{"compound": "polar orthorhombic (Pca21) ZrO2 with Bi on 6.25% of the cation sites and compensating vacancies on 1.56% of the O sites", "system": "stress-free, one quasi-random Zr30Bi2O63 cell", "method": "r2SCAN+rVV10", "mean Born effective charge of Bi [e]": 4.65, "mean Born effective charge of Zr [e]": 5.38, "mean Born effective charge of O [e]": -2.71}
{"compound": "polar orthorhombic (Pca21) ZrO2 with Bi on 18.8% of the cation sites and compensating vacancies on 4.69% of the O sites", "system": "stress-free, one quasi-random Zr26Bi6O61 cell", "method": "r2SCAN+rVV10", "remark": "a more distorted form of the stress-free polar phase is lower", "mean Born effective charge of Bi [e]": 4.50, "mean Born effective charge of Zr [e]": 5.42, "mean Born effective charge of O [e]": -2.75}